Calculated properties

crystal; system; method; remark; ΔBE_initial(Hf 4f7/2) vs. Hf bonded to 4 N in gaseous Hf(NEtMe)4 [eV]
Si(100)-p(2×2) (clean, buckled dimers); Hf atom (bonded to 4 N, and to 2 Si of the surface) of intact adsorbed Hf(NEtMe)4, surface coverage 0.42 nm⁻²; r2SCAN ΔSCF on r2SCAN+rVV10 geometries; "not checked against measurements; less sure for a transition metal in a compound"; 2.80